First-principles data

intermetallic AuSn (P6₃/mmc, hexagonal), NiAs-type, uniaxial tension along [0001], other stress components relaxed by r²SCAN -> interatomic distance for the most elongated Au–Au neighbor pair under 0% tensile strain 2.803 Å, interatomic distance for the most elongated Au–Au neighbor pair under 1% tensile strain 2.831 Å, interatomic distance for the most elongated Au–Au neighbor pair under 2.5% tensile strain 2.873 Å, interatomic distance for the most elongated Au–Au neighbor pair under 5% tensile strain 2.943 Å, interatomic distance for the most elongated Au–Au neighbor pair under 6.2% tensile strain 2.978 Å, interatomic distance for the most elongated Au–Au neighbor pair under 6.6% tensile strain 2.990 Å